RPA@PBEsol//r2SCAN+rVV10 run on HF on a Si(100)-(2×1) slab whose dimer atoms each carry one H, coverage 0.85 per nm², intact (remark: not checked against measurements) finished: adsorption energy (negative if bound) = -0.10 eV
rev-vdW-DF2//r2SCAN+rVV10 run on AlEt3 adsorbed on Si0.5Ge0.5(100)-(2×1), with one H on each dimer atom, coverage 0.82 per nm², intact (remark: not checked against measurements; one random arrangement of the alloy; counts from the monomer, though the vapour can be largely dimers; at best metastable, as a reacted form is lower in r2SCAN+rVV10) finished: adsorption energy (negative if bound) = -0.69 eV